DFT-r2SCAN predicts that Ni$_2$Al$_2$Si (nickel aluminum silicide) in Pmmn has a (ρλ)_max (worst transport axis) of 20.7 ×10⁻¹⁶ Ω m².
DFT-r2SCAN predicts that Y$_2$NiZnC (yttrium nickel zinc carbide) in P4/mmm has a (ρλ)_max (worst transport axis) of 14.7 ×10⁻¹⁶ Ω m².